First-principles data

GGA-PBEsol predicts that Mg4TiSnO8 in F-43m has an elastic constant C44 of 93.59 GPa, a Poisson's ratio (Hill average) of 0.291, a longitudinal speed of sound in a polycrystal of 7.769 km/s, a transverse speed of sound in a polycrystal of 4.219 km/s and an elastic Debye temperature of 632.0 K.
PET-OMat-S (machine-learned potential) predicts that SnSi₅C₆ in P31m has an elastic constant C44 of 134.7 GPa, a Poisson's ratio (Hill average) of 0.175, a Vickers hardness (empirical estimate) of 24.00 GPa, a longitudinal speed of sound in a polycrystal of 9.988 km/s, a transverse speed of sound in a polycrystal of 6.268 km/s and an elastic Debye temperature of 914.8 K.